Calculated properties

| formula | system | theory | remark | segregation energy from its most stable site in bulk Ir (negative if bound) [eV] |
|---|---|---|---|---|
| interstitial C at the asymmetric 35.4° grain boundary (1 -4 1)/(-11 -4 5) (Σ27) in fcc Ir | site ranked 105 of 148 from the most stable by a learned potential, 1.06 solute atoms per nm² | DFT (PBEsol) | not checked against measurements | -0.51 |